Formula, Space group, System, Method, Result
TaSbO5, I4mm, -, GLLB-SC, calculated direct band gap 4.277 eV
ZrSnSe4, -, "nanosheet, uniaxial strain εyy = +2%, y in-plane and ⊥ shortest lattice vector", r2SCAN meta-GGA, DOS within ~0.2 eV of EF 0.163 states/eV per atom